AlSc₂F₉ (P3̄m1, trigonal), -2.4% biaxial strain parallel to (0001), zero out-of-plane strain by PET-MAD-S 1.6 (machine-learned potential) -> energy relative to the unstrained cell 12.38 meV/atom, mean in-plane stress, positive in tension -5.925 GPa
TiTaCN (R3m, rhombohedral) by r2SCAN+rVV10 -> resistivity times mean free path, ρλ (in the basal plane) 6.982 10⁻¹⁶ Ω m², resistivity times mean free path, ρλ (along c) 13.56 10⁻¹⁶ Ω m²
WO2 (Fm-3m) by DFT (PBEsol) (remark: without LO-TO splitting) -> highest zone-center phonon 553 cm-1
Rb2AsF5 (I4mm) by G0W0+BSE -> binding energy of the lowest direct exciton 2.511 eV, energy of the lowest bright exciton 5.742 eV, refractive index at 589 nm with excitons 1.498